{"formula": "rhombohedral Al2AsBi", "sg": "R3m", "case": "on the lattice of Al2SbBi", "xc": "DFT (LDA)", "remark": "doubtful", "DOS within ~0.2 eV of E_F [states/eV per atom]": 0.039}
{"formula": "Na2Ti3Cl8", "sg": "R-3m", "xc": "DFT-PBE", "magnetic moment [Bohr magnetons per atom]": 0.5}